Calculated properties

Within rev-vdW-DF2, the sublimation Cu2(C10H19N2)2(s) → Cu2(C10H19N2)2(g) (C10H19N2 has SMILES CC(C)(C)N=C1CCC(C)(C)[N-]1) (molecular crystal, SG P21/c, 2 f.u./primitive cell) (remark: this method missed its lab check on differences between like compounds; probably too high, as the crystal has no thermal expansion or disorder; a very soft mode may overstate the entropy and pressure) is found to have a sublimation entropy at 298 K and 1 bar of 242 J/(mol K).
solid Nb(C2H6Se)Cl5 (C2H6Se has SMILES C[Se]C) (molecular crystal, space group Cmc21, 2 formula units per primitive cell) was studied in rev-vdW-DF2 (remark: this method missed its lab check on differences between like compounds; probably too high, as the crystal has no thermal expansion or disorder), where its sublimation entropy at 298 K and 1 bar equals 198 J/(mol K).
Within rev-vdW-DF2, solid Co(iPr-amd)2 (molecular crystal, space group C2/c, 2 formula units per primitive cell, an ordered model of a disordered crystal) (remark: this method missed its lab check on differences between like compounds; probably too high, as the crystal has no thermal expansion or disorder) is found to have a sublimation entropy at 298 K and 1 bar of 282 J/(mol K).
Within rev-vdW-DF2, the sublimation 1/2 Al2(dmae)2(Me)4(s) → AlC6H16NO(g) (molecular crystal, space group Pccn, 4 formula units per primitive cell, hypothetical packing copied from the In analogue) (remark: this method missed its lab check on differences between like compounds; probably too high, as the crystal has no thermal expansion or disorder) is found to have a sublimation entropy at 298 K and 1 bar of 218 J/(mol K).